Simulation summary

Calculations on the transition state in the aqueous oxidation of the Ge-Ge bond of Ge(GeH3)2(OH)-GeH3 (a cluster model of germanium) by peracetic acid (3 further explicit waters, etchant at 1 mol/L, one-step oxidation; at this point: 2 Ge-O bonds form, Ge-Ge breaks, O-O breaks and H transfer) with ωB97M-V/SMD//B3LYP-D4 yield a Wiberg bond index of the Ge–Ge bond to the leaving group of 0.75, a central Ge atomic charge (IAO) of 0.53 e, an IAO charge on the leaving Ge of 0.32 e and a Wiberg bond order (WBO) of the forming germanium–oxygen bond of 0.36.
With ωB97M-V/SMD//B3LYP-D4, we obtain for the second transition state in the aqueous oxidation of the Ge-Ge bond of GeH2(OH)-GeH3 (a cluster model of germanium) by peracetic acid with HF (3 further explicit waters, etchant at 1 mol/L, its parts already together, multistep oxidation; at this point: Ge-O forms, Ge-Ge breaks, O-O breaks and 2 H transfers) (remark: probably too high, as this functional overestimates saddles with a long O-O bond) a Wiberg bond index of the Ge–Ge bond to the leaving group of 0.68, a central Ge atomic charge (IAO) of 0.79 e and an IAO charge on the leaving Ge of 0.34 e.
With ωB97M-V/SMD//B3LYP-D4, we obtain for the first intermediate in the aqueous cleavage of the Ge-Ge bond of Ge(GeH3)2(OH)-GeH3 (a cluster model of germanium) by NH2O⁻ (3 further explicit waters, etchant at 1 mol/L, associative path; at this point: adduct) a Wiberg bond index of the Ge–Ge bond to the leaving group of 0.95, a central Ge atomic charge (IAO) of 0.47 e and an IAO charge on the leaving Ge of 0.25 e.